{"formula": "monolayer WS2 on a polar monolayer of α-In2Se3-type Ga2S3", "case": "2×2 on √3×√3 cells, rotated by 30°, the polar layer strained to fit, as the polar layer's dipole switches from away from WS2 to toward it", "xc": "rev-vdW-DF2 with spin-orbit coupling", "remark": "not checked against measurements", "change in valence band offset (WS2 VBM minus polar-layer VBM) [eV]": -1.280, "change in conduction band alignment (CBM of WS2 referenced to the polar layer's CBM) [eV]": -1.285, "average ESP shift at WS2 sites relative to polar-layer sites [V]": 1.274}
{"formula": "ML WS2/ML Al2Se3 vdW heterostructure (Al2Se3 in the polar α-In2Se3 phase)", "case": "2×2 on √3×√3 cells, rotated by 30°, the polar layer strained to fit, as the polar layer's dipole switches from away from WS2 to toward it", "xc": "rev-vdW-DF2 with spin-orbit coupling", "remark": "not checked against measurements", "change in valence band offset (WS2 VBM minus polar-layer VBM) [eV]": -1.754, "average ESP shift at WS2 sites relative to polar-layer sites [V]": 1.749}